DFT results

compound & space group & theory & remark & formation enthalpy [eV/atom] & lab value \\
\hline
CsHgRbTe & #216 & r2SCAN meta-GGA & - & -0.9 & - \\
Ga$_{2}$InPSb$_{2}$ & #8 & vdW-DF3-opt1 & doubtful: it includes the strain energy of another functional's geometry & -0.1 & - \\
NbTiCN & P-6m2 & AM05 & doubtful: it includes the strain energy of another functional's geometry & -1.0 & - \\
HfN$_{4}$Zr$_{2}$ & #8 & DFT (PBEsol) & - & -1.7 & - \\
O$_{4}$SSe$_{3}$Te$_{4}$ & #8 & r2SCAN+D3(BJ) & - & -0.5 & - \\
Ca$_{3}$MgO & #221 & AM05 & - & -1.2 & - \\
Ga$_{5}$In$_{3}$S$_{3}$Se$_{5}$ & #156 & r2SCAN+rVV10 & doubtful: it includes the strain energy of another functional's geometry & -0.7 & - \\
CdNbNi2 & P4/mmm & r2SCAN meta-GGA & - & 0.0 & - \\
Bi$_{2}$Ca$_{8}$N$_{2}$SeTe & #38 & r2SCAN+SOC & doubtful: it includes the strain energy of another functional's geometry & -1.4 & - \\
Br$_{6}$Rb$_{3}$Y & #148 & DFT-LDA & - & -2.1 & - \\
NiRuW$_{2}$ & #25 & DFT-LDA & - & 0.0 & - \\
Al$_{2}$As$_{3}$Ga$_{4}$Sb$_{3}$ & #156 & DFT (PBEsol) & - & -0.2 & - \\
CuLaNiP$_{2}$ & #119 & MACE-MPA-0 (machine-learned potential) & - & -0.9 & - \\
InO$_{2}$Sb & #166 & MACE-MPA-0 (machine-learned potential) & - & -1.3 & - \\
BaNiOS$_{3}$Sr$_{2}$ & #15 & HSE06 hybrid DFT & - & -1.8 & - \\
GeO2 & I4/m & SOGGA & - & -1.7 & GeO2 (phase not stated): formation enthalpy = -551 kJ/mol (298 K) \\
As$_{2}$CaIn$_{2}$ & #166 & r2SCAN meta-GGA & - & -0.8 & - \\
As$_{2}$K$_{2}$PbSn & #156 & r2SCAN meta-GGA & - & -0.5 & - \\
C$_{2}$Mo$_{4}$SiZn & #187 & r2SCAN meta-GGA & - & -0.1 & - \\
FeIrTaZn & #216 & MACE-MPA-0 (machine-learned potential) & - & -0.3 & - \\
Mg2RuSn & P63/mmc & DFT (PBEsol) & - & -0.2 & - \\
CHfZr & #31 & r2SCAN+SOC & - & -0.7 & - \\
triclinic AgCuCdGeSe3S & P1, no. 1 & SOGGA & - & -0.3 & - \\
strontium orthovanadate & #166 & DFT-LDA & - & -3.2 & - \\